Crystal & Case & Method & Remark & Result \\
\hline
gas-phase oxidative addition RhCp + SiH2Cl2 → RhH(SiHCl2)Cp & - & r2SCAN-D4//ωB97X-D3(BJ) & the same calculation in ωB97M-V missed its lab check on transition metals' reaction enthalpies & enthalpy of reaction at 298 K -252.3 kJ/mol \\
gas-phase protolysis Rh(acac)3 + CH3OH → Rh(CH3O)(acac)2 + Hacac & Hacac: acetylacetone (enol), acac: acetylacetonate & r2SCAN-D4//ωB97X-D3(BJ) & the same calculation in ωB97M-V missed its lab check on transition metals' reaction enthalpies & enthalpy of reaction at 298 K 149.3 kJ/mol \\
gas-phase reaction In(NEtMe)3 + H2O → In(NEtMe)2(OH) + HNEtMe & - & ωB97M-V//PBE0-D3(BJ) & not checked against measurements & reaction enthalpy at 298 K -24.2 kJ/mol; ΔG (298 K, 1 bar) -36 kJ/mol; ΔG (500 K, 1 bar) -45 kJ/mol; ΔG (700 K, 1 bar) -55 kJ/mol \\
the gas-phase abstraction Ru(C2H5)Cp(CO)2 + Cl → Ru(C2H4)Cp(CO)2 + HCl & - & r2SCAN-D4//ωB97X-D3(BJ) & the same calculation in ωB97M-V missed its lab check on transition metals' reaction enthalpies & enthalpy of reaction at 298 K -68.6 kJ/mol \\